First-principles data

## MoSSe, two-dimensional structure
PBE results
remark: doubtful: it includes the strain energy of another functional's geometry
formation energy: -0.78 eV per atom